First-principles data

According to r²SCAN, Be_Si in low quartz (silicon dioxide) (q = -2) has a q_Bader(O) averaged over 4 atoms 1.6 Å from the defect center of -1.60 e, a q_Bader(Si) averaged over 4 atoms 3.0 Å from the defect center of 3.21 e, a q_Bader(O) averaged over 4 atoms 3.5 Å from the defect center of -1.62 e, a q_Bader(O) averaged over 2 atoms 3.6 Å from the defect center of -1.62 e and a Bader partial charge q on one oxygen atom lying 3.9 Å from the defect center of -1.62 e.
According to r²SCAN, the In_Hf–V_O pair in monoclinic hafnium dioxide (P2_1/c, No. 14) (charge +1, on the O site with 3 Hf at 2.04 to 2.14 Å, atom: O with 2 Hf at 2.00 to 2.11 Å and 1 In at 2.15 Å, 2.2 Å from the defect) has an O Bader charge q (ground state) of -1.28 e and a Bader charge difference Δq of O (defective minus pristine crystal) of 0.01 e.